## lanthanum iron rhodium germanide (La$_2$FeRhGe$_4$) (space group Amm2), under biaxial strain of +1.5% in the (010) plane, other dimensions fixed
GGA-PBEsol results
energy relative to the unstrained cell: 6.052 meV/atom
mean in-plane stress, positive in tension: 3.397 GPa

## Mn2Fe3Ni2 (space group I4mm), -3% biaxial strain in the (110) plane, other dimensions held
MACE-MPA-0 (machine-learned potential) results
energy relative to the unstrained cell: 24.21 meV/atom
mean in-plane stress, positive in tension: -12.40 GPa

## cesium rubidium tin oxide (CsRbSn$_2$O$_3$) (space group R-3m), [1-100]–[0001] shear strain: +1.2%
MACE-MPA-0+D3(BJ) (machine-learned potential) results
energy relative to the unstrained cell: 0.112 meV/atom
shear stress: 0.115 GPa

## Mg-Hf-Ni compound MgHfNi$_4$ (space group F-43m), (001) in-plane biaxial strain of -1.2%
PET-MAD-S 1.6 (machine-learned potential) results
energy relative to the unstrained cell: 3.031 meV/atom
mean in-plane stress, positive in tension: -3.217 GPa

## silver zinc gallium sulfide (AgZnGaS$_3$) (space group Cm), (001) in-plane biaxial strain of +2%
r²SCAN results
energy relative to the unstrained cell: 4.549 meV/atom
mean in-plane stress, positive in tension: 1.806 GPa

## iron silver fluoride (FeAg$_3$F$_7$) (space group Cmmm), [100]–[001] shear strain: +5.4%
SevenNet-0 (machine-learned potential) results
energy relative to the unstrained cell: 1.426 meV/atom
shear stress: 0.556 GPa

## Hg$_3$Zn$_5$S$_5$Se$_3$ (space group P3m1), (0001) in-plane biaxial strain of +0.5%
GGA-PBEsol results
energy relative to the unstrained cell: 0.289 meV/atom
mean in-plane stress, positive in tension: 0.521 GPa

## hafnium palladium silicide (HfPdSi) (space group Pnma), (001) in-plane biaxial strain of -1.5%
r²SCAN results
energy relative to the unstrained cell: 7.833 meV/atom
mean in-plane stress, positive in tension: -5.309 GPa